DFT results

Crystal & Space group & Method & Result \\
\hline
Ag$_{2}$Au$_{5}$Sb & Cmmm & r2SCAN & electrons per atom (filled shells, Ag 4d) 9.9; band centre from the Fermi level (filled shells, Ag 4d) -4.59 eV; electrons per atom (filled shells, Au 5d) 9.8; band centre from the Fermi level (filled shells, Au 5d) -4.34 eV; electrons per atom (filled shells, Sb 5s) 1.9; band centre from the Fermi level (filled shells, Sb 5s) -9.33 eV \\
C$_{16}$H$_{18}$Cl$_{2}$N$_{2}$O$_{10}$Pd & P$\bar{1}$ & r2SCAN+rVV10 & electrons per atom (filled shells, C 2p) 2.5; band centre from the valence band top (filled shells, C 2p) -5.52 eV; electrons per atom (filled shells, O 2p) 4.7; band centre from the valence band top (filled shells, O 2p) -4.08 eV; electrons per atom (filled shells, Cl 3p) 5.5; band centre from the valence band top (filled shells, Cl 3p) -1.93 eV \\
Ni$_{3}$AgSb$_{8}$ & R$\bar{3}$ & r2SCAN & electrons per atom (filled shells, Ni 3d) 8.9; band centre from the Fermi level (filled shells, Ni 3d) -2.39 eV; electrons per atom (filled shells, Ag 4d) 9.7; band centre from the Fermi level (filled shells, Ag 4d) -5.54 eV; electrons per atom (filled shells, Sb 5s) 1.8; band centre from the Fermi level (filled shells, Sb 5s) -9.35 eV \\
C$_{10}$H$_{22}$MgO$_{2}$ & C2/c & r2SCAN+rVV10 & electrons per atom (filled shells, H 1s) 0.7; band centre from the valence band top (filled shells, H 1s) -6.02 eV; electrons per atom (filled shells, C 2p) 3.1; band centre from the valence band top (filled shells, C 2p) -5.83 eV; electrons per atom (filled shells, O 2p) 4.2; band centre from the valence band top (filled shells, O 2p) -6.40 eV \\
PdPtAgSb & F$\bar{4}$3m & r2SCAN & electrons per atom (filled shells, Sb 5s) 1.7; band centre from the Fermi level (filled shells, Sb 5s) -9.91 eV; electrons per atom (filled shells, Sb 5p) 3.3; band centre from the Fermi level (filled shells, Sb 5p) -4.59 eV \\
Sc$_{4}$Rh$_{2}$PtGa & R$\bar{3}$m & r2SCAN & electrons per atom (filled shells, Sc 3d) 1.8; band centre from the Fermi level (filled shells, Sc 3d) -2.55 eV; electrons per atom (filled shells, Rh 4d) 8.4; band centre from the Fermi level (filled shells, Rh 4d) -2.69 eV; electrons per atom (filled shells, Pt 5d) 8.9; band centre from the Fermi level (filled shells, Pt 5d) -4.10 eV \\
Ba$_{6}$Ru$_{2}$ON$_{6}$ & R$\bar{3}$ & r2SCAN & electrons per atom (filled shells, Ba 5p) 5.9; band centre from the Fermi level (filled shells, Ba 5p) -13.19 eV; electrons per atom (filled shells, Ru 4d) 6.1; band centre from the Fermi level (filled shells, Ru 4d) -3.91 eV; electrons per atom (filled shells, O 2p) 5.3; band centre from the Fermi level (filled shells, O 2p) -3.25 eV \\
Gd$_{2}$Si$_{2}$O$_{7}$ & P4$_{1}$2$_{1}$2 & r2SCAN & electrons per atom (filled shells, O 2p) 5.0; band centre from the valence band top (filled shells, O 2p) -2.22 eV \\
KInSiSe$_{3}$ & P$\bar{1}$ & r2SCAN+rVV10 & electrons per atom (filled shells, K 3p) 6.0; band centre from the valence band top (filled shells, K 3p) -14.29 eV; electrons per atom (filled shells, In 5s) 1.8; band centre from the valence band top (filled shells, In 5s) -3.27 eV; electrons per atom (filled shells, In 5p) 1.1; electrons per atom (filled shells, Si 3p) 2.3 \\
Rb$_{4}$AgPu$_{3}$O$_{12}$ & I4/m & r2SCAN+U & electrons per atom (filled shells, Rb 4p) 5.9; band centre from the valence band top (filled shells, Rb 4p) -9.17 eV; electrons per atom (filled shells, Ag 4d) 9.8; band centre from the valence band top (filled shells, Ag 4d) -1.81 eV; electrons per atom (filled shells, Pu 6d) 1.7; band centre from the valence band top (filled shells, Pu 6d) -3.48 eV \\
TlAsI$_{4}$ & C2/c & r2SCAN+rVV10 & electrons per atom (filled shells, Tl 6s) 2.0; band centre from the valence band top (filled shells, Tl 6s) -4.15 eV; electrons per atom (filled shells, Tl 6p) 0.9; electrons per atom (filled shells, As 4s) 2.0; band centre from the valence band top (filled shells, As 4s) -10.13 eV; electrons per atom (filled shells, As 4p) 2.7 \\
PtAg2Au4 & C2/m & r2SCAN & electrons per atom (filled shells, Pt 5d) 9.2; band centre from the Fermi level (filled shells, Pt 5d) -2.46 eV; electrons per atom (filled shells, Ag 4d) 9.9; band centre from the Fermi level (filled shells, Ag 4d) -4.46 eV; electrons per atom (filled shells, Au 5d) 9.8; band centre from the Fermi level (filled shells, Au 5d) -4.19 eV \\
Mg$_{7}$In$_{2}$Ga$_{2}$ & C2/m & r2SCAN & electrons per atom (filled shells, In 5s) 1.5; band centre from the Fermi level (filled shells, In 5s) -5.44 eV; electrons per atom (filled shells, In 5p) 2.8; band centre from the Fermi level (filled shells, In 5p) -2.98 eV; electrons per atom (filled shells, Ga 4s) 1.6; band centre from the Fermi level (filled shells, Ga 4s) -6.09 eV \\
C$_{11}$H$_{11}$N$_{3}$O$_{7}$ & P$\bar{1}$ & r2SCAN+rVV10 & electrons per atom (filled shells, C 2p) 2.4; band centre from the valence band top (filled shells, C 2p) -5.27 eV; electrons per atom (filled shells, H 1s) 0.6; band centre from the valence band top (filled shells, H 1s) -6.30 eV; electrons per atom (filled shells, O 2p) 4.6; band centre from the valence band top (filled shells, O 2p) -3.72 eV \\
TiV$_{2}$Ga & Cmcm & r2SCAN & electrons per atom (filled shells, Ga 4p) 2.7; band centre from the Fermi level (filled shells, Ga 4p) -2.40 eV \\
Ba3Zn3In8 & Immm & r2SCAN & electrons per atom (filled shells, Ba 5p) 5.9; band centre from the Fermi level (filled shells, Ba 5p) -13.81 eV; electrons per atom (filled shells, Zn 3d) 10; band centre from the Fermi level (filled shells, Zn 3d) -7.41 eV; electrons per atom (filled shells, In 5s) 1.3; band centre from the Fermi level (filled shells, In 5s) -5.44 eV \\